hydroxyl-covered α-Al$_{2}$O$_{3}$(0001) surface bearing 15.3 bridging OH groups nm⁻², reaction O-AlH2(NEtMe2)* + H2O → O-AlH(OH)(NEtMe2)* + H2 (co-reactant's ligand exchange; following O-H* + AlH3(NEtMe2) → O-AlH2(NEtMe2)* + H2; the grafted Al is bonded to one O and one OH of the surface), 1.37 nm² cell by rev-vdW-DF2//r2SCAN+rVV10 (remark: not checked against measurements; other bonds change too) → energy change on going from the separated reactants to the separated products -1.25 eV, reaction energy from separated reactants to adsorbed products, before desorption -1.33 eV, product desorption energy 0.09 eV
C$_{2}$H$_{2}$* dissociation to 2 CH* on Rh(100) by r2SCAN+rVV10//rev-vdW-DF2 (remark: not checked against measurements) → reaction energy E$_{rxn}$, non-interacting separate adsorbates -0.67 eV
surface step AlCl₃* + CuI* → AlCl₃I* + Cu* on the Al/Cu-terminated (001) surface of η2-CuAl, indexed with b < c < a by optB88-vdW//rev-vdW-DF2 (remark: this method puts whole depositions too far uphill) → reaction energy E$_{rxn}$, non-interacting separate adsorbates 0.59 eV
otherwise bare InN(10$\bar{1}$0), reaction H* + H* → H2(g) (recombinative desorption) at two top atoms that face each other across a trough (In-H and N-H), 1.61 nm² cell by r2SCAN+rVV10 (remark: not checked against measurements) → reaction energy to the separated products 1.63 eV, energy change of reaction up to the adsorbed products 1.48 eV, product desorption energy 0.15 eV
amorphous HfAl2O5, reaction Al-O + H2 → Al-H + H-O of one molecule with one Al-O bond, at one 1.73 Å bond picked for a low product, with the attacked Al bonded to 4 O, and the leaving O to 3 Al at angles of 116° and 125° to the bond by PBE0-D3(BJ) on r2SCAN+rVV10 geometries (remark: the same calculation in r2SCAN+rVV10 missed its lab check on reaction energies; a learned potential made the glass; other bonds change too; the search is unsure in glasses with a metal; the attacked bond doesn't fully break) → net reaction energy E$_{rxn}$ (reference: molecule in vacuum and empty glass matrix, negative values favorable) 0.45 eV
a-Si$_{3}$N$_{4}$ with 4.3 NH$_{2}$/nm² and 4.3 NH/nm², etch step (*N)3SiF + HF(g) → (*N)2SiF2 + *NH (HF breaking the Si-N back bond, with a neighbouring group of the surface as the proton's relay), at the Si that starts bonded to F at 1.60, N at 1.73, N at 1.76 and N at 1.78 Å, whose 1.78 Å bond breaks, 1.16 nm² cell by rev-vdW-DF2//r2SCAN+rVV10 (remark: not checked against measurements; its edge-sharing tetrahedra may be unusually reactive; one patch of a glass that a learned potential made; one site of one small amorphous model; the surface is metastable, as it has a lower form) → relative energy of the product (separated reactants = 0) -1.84 eV
vitreous As$_{2}$Se$_{3}$, reaction Se-Se + H2 → Se-H + H-Se of one molecule with one Se-Se bond, at one 2.36 Å bond picked as typical, with the attacked Se bonded to 1 Se and 1 As, and the leaving Se to 1 Se and 1 As at an angle of 108° to the bond by r2SCAN on r2SCAN+rVV10 geometries (remark: the same calculation in r2SCAN+rVV10 missed its lab check on reaction energies; a learned potential made the glass) → net reaction energy E$_{rxn}$ (reference: molecule in vacuum and empty glass matrix, negative values favorable) 0.24 eV
NHN(ads) → N$_{2}$(ads) + H(ads) on the Ir(100) surface by r2SCAN+rVV10//rev-vdW-DF2 (remark: not checked against measurements) → reaction energy E$_{rxn}$, non-interacting separate adsorbates -0.46 eV
the reaction CH2NH* → CH2N* + H* on Al/Ru-terminated RuAl(110) by RPBE//rev-vdW-DF2 (remark: not checked against measurements) → reaction energy E$_{rxn}$, non-interacting separate adsorbates -0.52 eV
LaF3(0001), ligand transfer F* + MoO2Cl2 → Cl* + MoO2FCl, which hands Cl to a top La atom (originally bonded to 9 F), 1.33 nm² cell by ωB97M-V//r2SCAN+rVV10 (remark: not checked against measurements; other bonds change too) → energy change of reaction, separated reactants to products after desorption -0.17 eV, reaction energy from the separated reactants to the adsorbed products, before desorption -1.48 eV, E$_{des}$ of the gaseous product 1.31 eV
Si$_{28}$B$_{24}$N$_{54}$C$_{8}$H$_{10}$ model of amorphous SiBCN with 8 at.% hydrogen, reaction B-N + HBr → B-Br + H-N of one molecule with one B-N bond, at one 1.47 Å bond picked for a low product, with the attacked B bonded to 3 N, and the leaving N to 3 B at angles of 96° and 118° to the bond by r2SCAN on r2SCAN+rVV10 geometries (remark: the same calculation in r2SCAN+rVV10 missed its lab check on reaction energies; the glass is a bond-switching model; this glass's gap and easiest reactions may be those of defects; the attacked bond doesn't fully break) → net reaction energy E$_{rxn}$ (reference: molecule in vacuum and empty glass matrix, negative values favorable) -1.54 eV
reaction Hf(CH3O)(MeCp)* → Hf(MeCp)* + CH3O* on Si-terminated HfSi(210) (axes b < c < a) by rev-vdW-DF2 (remark: this method puts whole depositions too far uphill) → reaction energy E$_{rxn}$, non-interacting separate adsorbates 1.05 eV
reaction Sc(Me-amd)2* → Sc(CH3NC(CH3)NCH2)(Me-amd)* + H* on Sc/Si-terminated ScSi(010) (axes c < a < b), Me-amd: N,N'-dimethylacetamidinate by optB88-vdW//rev-vdW-DF2 (remark: this method puts whole depositions too far uphill) → reaction energy E$_{rxn}$, non-interacting separate adsorbates -0.01 eV
N$_{2}$H$_{4}$* → NH$_{2}$NH* + H* step on ruthenium(0001) carrying 1.9 preadsorbed 1,3-cyclohexadiene (chd) molecules per nm², 1.59 nm² cell, chd: 1,3-cyclohexadiene by optB88-vdW//rev-vdW-DF2 (remark: not checked against measurements) → reaction energy E$_{rxn}$, non-interacting separate adsorbates -0.70 eV
Ni(CH$_{2}$CHCH$_{2}$)$_{2}$* + H* → Ni(CH$_{2}$CHCH$_{2}$)* + CH$_{3}$CHCH$_{2}$* on Al-terminated NiAl(100) by r2SCAN+rVV10//rev-vdW-DF2 (remark: this method puts whole depositions too far uphill) → reaction energy E$_{rxn}$, non-interacting separate adsorbates -0.76 eV
reaction Zr(cyclo[CCHCHCHCH])CpCl2* → ZrCpCl2* + cyclo[CCHCHCHCH]* on Al-terminated D023-ZrAl3(110) by r2SCAN+rVV10//rev-vdW-DF2 (remark: this method puts whole depositions too far uphill) → reaction energy E$_{rxn}$, non-interacting separate adsorbates -0.01 eV